Computed values

Compound, Symmetry, Theory, Result
V3P, P42/n, r2SCAN, mean atoms-in-molecules (AIM) basin volume for V 11.3 Å^3; mean atoms-in-molecules (AIM) basin volume for P 17.1 Å^3
Li8Pb2Mn2O11, P1, r2SCAN+U, mean atoms-in-molecules (AIM) basin volume for Li 3.1 Å^3; mean atoms-in-molecules (AIM) basin volume for Pb 18.3 Å^3; mean atoms-in-molecules (AIM) basin volume for Mn 7.1 Å^3; mean atoms-in-molecules (AIM) basin volume for O 14.5 Å^3
BaAcPd2P2, P-3m1, r2SCAN, mean atoms-in-molecules (AIM) basin volume for Ba 26.0 Å^3; mean atoms-in-molecules (AIM) basin volume for Ac 23.8 Å^3; mean atoms-in-molecules (AIM) basin volume for Pd 22.2 Å^3; mean atoms-in-molecules (AIM) basin volume for P 24.0 Å^3
Na2PdH6, Fm-3m, r2SCAN, mean atoms-in-molecules (AIM) basin volume for Na 9.3 Å^3; mean atoms-in-molecules (AIM) basin volume for Pd 18.2 Å^3; mean atoms-in-molecules (AIM) basin volume for H 9.8 Å^3
HfPd6Ga, P4/mmm, r2SCAN, mean atoms-in-molecules (AIM) basin volume for Hf 12.2 Å^3; mean atoms-in-molecules (AIM) basin volume for Pd 16.2 Å^3; mean atoms-in-molecules (AIM) basin volume for Ga 12.3 Å^3
Li3Tl3MgBr8, R-3m, r2SCAN+rVV10, mean atoms-in-molecules (AIM) basin volume for Li 4.0 Å^3; mean atoms-in-molecules (AIM) basin volume for Tl 31.3 Å^3; mean atoms-in-molecules (AIM) basin volume for Mg 6.0 Å^3; mean atoms-in-molecules (AIM) basin volume for Br 37.2 Å^3
ScMnRh2, P4/mmm, r2SCAN, mean atoms-in-molecules (AIM) basin volume for Sc 9.8 Å^3; mean atoms-in-molecules (AIM) basin volume for Mn 11.2 Å^3; mean atoms-in-molecules (AIM) basin volume for Rh 20.1 Å^3
Rb4LiMn3Br12, Im-3m, r2SCAN+U+rVV10, mean atoms-in-molecules (AIM) basin volume for Rb 29.0 Å^3; mean atoms-in-molecules (AIM) basin volume for Li 3.9 Å^3; mean atoms-in-molecules (AIM) basin volume for Mn 11.4 Å^3; mean atoms-in-molecules (AIM) basin volume for Br 36.4 Å^3
FeIr5In4, P4/mmm, r2SCAN, mean atoms-in-molecules (AIM) basin volume for Fe 9.4 Å^3; mean atoms-in-molecules (AIM) basin volume for Ir 19.4 Å^3; mean atoms-in-molecules (AIM) basin volume for In 13.8 Å^3
La2Pt3CuGe4, P-4m2, r2SCAN, mean atoms-in-molecules (AIM) basin volume for La 21.1 Å^3; mean atoms-in-molecules (AIM) basin volume for Pt 23.2 Å^3; mean atoms-in-molecules (AIM) basin volume for Cu 14.9 Å^3; mean atoms-in-molecules (AIM) basin volume for Ge 16.4 Å^3
LaFe2Co2B, Cmm2, r2SCAN, mean atoms-in-molecules (AIM) basin volume for La 19.4 Å^3; mean atoms-in-molecules (AIM) basin volume for Fe 13.5 Å^3; mean atoms-in-molecules (AIM) basin volume for Co 13.1 Å^3; mean atoms-in-molecules (AIM) basin volume for B 9.3 Å^3
bismuth orthoborate, P21/c, r2SCAN, mean atoms-in-molecules (AIM) basin volume for Bi 19.0 Å^3; mean atoms-in-molecules (AIM) basin volume for B 1.6 Å^3; mean atoms-in-molecules (AIM) basin volume for O 15.0 Å^3
Cs2NaAu3(CN)6, P63/mmc, r2SCAN, mean atoms-in-molecules (AIM) basin volume for Cs 38.3 Å^3; mean atoms-in-molecules (AIM) basin volume for Na 8.4 Å^3; mean atoms-in-molecules (AIM) basin volume for Au 29.7 Å^3; mean atoms-in-molecules (AIM) basin volume for C 12.0 Å^3; mean atoms-in-molecules (AIM) basin volume for N 20.9 Å^3
Ba2PdAg2, C2/m, r2SCAN, mean atoms-in-molecules (AIM) basin volume for Ba 30.3 Å^3; mean atoms-in-molecules (AIM) basin volume for Pd 30.1 Å^3; mean atoms-in-molecules (AIM) basin volume for Ag 32.4 Å^3
Pd9PtIn2, P4/mmm, r2SCAN, mean atoms-in-molecules (AIM) basin volume for Pd 15.7 Å^3; mean atoms-in-molecules (AIM) basin volume for Pt 17.3 Å^3; mean atoms-in-molecules (AIM) basin volume for In 14.3 Å^3
Ca3LaV4O12, Pm, r2SCAN+U, mean atoms-in-molecules (AIM) basin volume for Ca 11.4 Å^3; mean atoms-in-molecules (AIM) basin volume for La 16.6 Å^3; mean atoms-in-molecules (AIM) basin volume for V 6.9 Å^3; mean atoms-in-molecules (AIM) basin volume for O 12.0 Å^3